DFT results

Formula & Symmetry & Case & Method & Remark & Surface energy σ [J m-2] \\
\hline
TaNbW$_{2}$(1 1 0) slab & Fm$\bar{3}$m & 9.1 Å thick & MS1 & doubtful: it includes the strain energy of another functional's geometry & 2.99 \\